Calculations on the reaction cyclo[CH(SiCl3)CHCHCHCH]* → cyclo[CH(SiCl2)CHCHCHCH]* + Cl* on Ni/Si-terminated NiSi(010) (axes b < a < c) with harmonic transition-state theory on RPBE//rev-vdW-DF2 yield a log10 of the forward rate constant in s⁻¹ at 200 °C of -3.4, a log10 of the forward rate constant in s⁻¹ at 300 °C of -0.5, a log10 of the forward rate constant in s⁻¹ at 400 °C of 1.6, a log10 of the reverse reaction rate per site in s⁻¹ at unit coverages and 300 °C of -5.3 and a log10 of the reactive sticking coefficient at 300 °C of -13.6.
Calculations on an In atom (neighbours O at 2.05, 2.12, 2.14, 2.18 and 2.53 Å; nearest metal Zn at 3.13 Å; 2.11 Å from the defect) at an O vacancy (charge +1; the missing O was bonded to 1 In, 1 Ga and 1 Zn; nearest metals Ga at 1.7 Å, Zn at 1.9 Å, In at 2.1 Å, In at 3.2 Å and Ga at 3.3 Å) in In-Ga-Zn oxide (amorphous, 4:2:3 metal atomic ratio) with HSE06 on r²SCAN geometries (remark: not checked against measurements; a learned potential made the glass; this method's Ga and In couplings were 30 to 70% too small in two measured radicals; the isotropic part lacks core polarization; this form is never the stable one in HSE06) yield an isotropic hyperfine constant A_iso of ¹¹⁵In of 60.0 MHz, a smallest-magnitude eigenvalue of the In-115 hyperfine matrix of 44.2 MHz, an intermediate-magnitude principal value of the ¹¹⁵In hyperfine tensor of 46.4 MHz and a largest-magnitude eigenvalue of the In-115 hyperfine matrix of 89.3 MHz.
Calculations on Li_Si in low quartz (SiO₂) (growth conditions chosen to minimise the dopant's formation energy, chemical potentials of -3.14 eV (Li) and -6.86 eV (Si) referenced to the elements) with r²SCAN with HSE06 band edges (remark: an unsure finite-size correction; not checked against measurements) yield an E_form at the VBM (q = -3) of 18.75 eV.
With r²SCAN, we obtain for Rhᵢ in β-Si₃N₄ (N↑ − N↓ equivalent to 1 μB at q = 0 and 0 μB at q = -1) (remark: such energies were too low in their lab check) a vertical emission energy for radiative electron capture at charge state 0 of 0.72 eV, a vertical defect-to-conduction-band transition energy, initial charge -1 of 2.94 eV, a vertical emission energy for radiative hole capture at charge state -1 of 2.05 eV and a vertical optical ionization energy, hole to the valence band, initial charge state 0 of 4.27 eV.
Calculations on an O atom (neighbours Ga at 1.83 Å (which has 4 O), Zn at 1.98 Å (4 O), In at 2.18 Å (3 O); 3.72 Å from the defect) at an O vacancy (charge 0; the missing O was bonded to 3 In; nearest metals In at 1.9 Å, In at 2.0 Å, In at 3.0 Å, Zn at 3.3 Å and In at 3.6 Å) in amorphous InGaZnO4 of low density (4.75 g/cm³) with LAK with a full core hole on r²SCAN geometries (remark: such values missed their lab check; a learned potential made the glass) yield an O K-edge absorption onset shift relative to the same atom without the defect of -0.20 eV and a centre-of-gravity shift of the O K-edge absorption spectrum with respect to the same atom in the defect-free cell of -0.08 eV.
With RPBE//rev-vdW-DF2, we obtain for IrCp(CO)2 adsorbed on Ir(111) (remark: the same calculation in rev-vdW-DF2 missed its lab check on binding energies) a harmonic ΔG_ads at 200 °C, 10 Pa of 0.11 eV, a harmonic ΔG_ads at 300 °C, 10 Pa of 0.42 eV and a harmonic ΔG_ads at 400 °C, 10 Pa of 0.73 eV.
With HSE06, we obtain for Feᵢ in α-Al₂O₃ (space group No. 167) (charge -1, spin 1/2, about C1 symmetry, nucleus: O with 3 Al at 1.82 to 1.89 Å and 1 Fe at 1.86 Å, 1.86 Å from the atom with the most spin) (remark: this charge is never the stable one) a ¹⁷O hyperfine coupling (Axx + Ayy + Azz)/3 of 32.9 MHz, a ¹⁷O dipolar hyperfine coupling T (A∥ = a_iso + 2T) of 7.71 MHz, an e²qQ/h for ¹⁷O of 2.55 MHz, a nuclear quadrupole coupling asymmetry η of 0.53, a net unpaired spin inside the atomic Voronoi polyhedron of -0.017 electrons and a spin-up minus spin-down s occupation in the atom's PAW sphere of -0.004 electrons.
Calculations on the gas-phase dissociative ionization e⁻ + AsH2(NMe2) → AsH(NMe2)⁺ + H + 2 e⁻ with CCSD(T)//ωB97X-D3(BJ) (remark: not checked against measurements) yield a thermochemical threshold Eth(0 K) of 9.54 eV.
With r²SCAN+rVV10//rev-vdW-DF2, we obtain for the loss of one H atom from adsorbed CH₃C(CH₂)OH to the Ru(10-15) surface, leaving CH₃C(CH)OH* and H* (remark: the same calculation in rev-vdW-DF2 missed its lab check) a reaction barrier measured from the adsorbed reactant of 0.48 eV and an energy of the activated complex relative to the reactant in the gas phase of -1.75 eV.
With LAK on r²SCAN geometries, we obtain for an O atom (neighbours Ga at 1.86 Å (which has 3 O), Zn at 1.88 Å (3 O), Zn at 2.01 Å (4 O), In at 2.60 Å (6 O); 2.75 Å from the defect) at an O vacancy (charge +1; the missing O was bonded to 1 In, 1 Ga and 1 Zn; nearest metals Zn at 1.7 Å, Ga at 1.9 Å, In at 2.7 Å, Zn at 3.3 Å and Zn at 3.3 Å) in In-Ga-Zn oxide (amorphous, 5:1:6 metal atomic ratio) (remark: not checked against measurements; a learned potential made the glass; it may ionize in a larger cell; this form is never the stable one in HSE06) an isotropic component of the ¹⁷O hyperfine tensor of -40.2 MHz, a principal ¹⁷O HFCC (smallest in magnitude) of -30.1 MHz, an oxygen-17 principal hyperfine parameter A of intermediate magnitude of -30.6 MHz and a principal value of A(¹⁷O) with the largest magnitude of -59.8 MHz.
Calculations on the isolated neutral Kr–Sr diatomic system (lowest state found, E_int/Vnn, with Vnn the nuclear repulsion energy) with scalar-relativistic r²SCAN (remark: not checked against measurements) yield a screening function at an interatomic distance of 2.2 Å of 0.000400, a screening function at an interatomic distance of 2.4 Å of 0.000228, a screening function at an interatomic distance of 2.6 Å of 0.000134, a screening function at an interatomic distance of 2.8 Å of 8.33e-05, a screening function at an interatomic distance of 3 Å of 5.52e-05 and a screening function at an interatomic distance of 3.25 Å of 3.59e-05.
Calculations on an ordered alloy with Te substituting for 1 of 16 Si atoms in Si (space group No. 227) (neutral Si₁₅Te supercell, space group F-43m, (111)[11-2] shear, all other stress components relaxed) with r²SCAN yield an E_strain at shear strain γ = 1.4% of 0.4 meV atom⁻¹, an E_strain at shear strain γ = 3.5% of 2.6 meV atom⁻¹, an E_strain at shear strain γ = 7% of 9.4 meV atom⁻¹, an E_strain at shear strain γ = 8.8% of 14.0 meV atom⁻¹, an E_strain at shear strain γ = 10.5% of 19.4 meV atom⁻¹ and an E_strain at shear strain γ = 14% of 32.5 meV atom⁻¹.